r2SCAN+D3(BJ)-ATM gives a S substitutional on Se (SSe) (site 4 of 8) in WTiMo2Se8 (tungsten titanium molybdenum selenide) (space group Cm, #8) (1 in every 16 substituted) an electronic density of states near the Fermi level (within about 0.4 eV) of 0.328 states/eV per atom.

PBEsol predicts that neutral antisite Al on the Ti sublattice (AlTi) in TiAl7 intermetallic (space group P2/m, #10) (calculated in a cell of 32 atoms) has an electronic density of states near the Fermi level (within about 0.4 eV) of 0.457 states/eV per atom.

PBEsol gives an In substitutional on Si (InSi) (site 3 of 5) in Ta3Si5C8 (space group Pm, #6) (1 in every 10 substituted) an electronic density of states near the Fermi level (within about 0.4 eV) of 0.339 states/eV per atom.

BEEF-vdW gives La2Ga2Sn intermetallic (space group P4/mbm, #127) an electronic density of states near the Fermi level (within about 0.4 eV) of 0.641 states/eV per atom.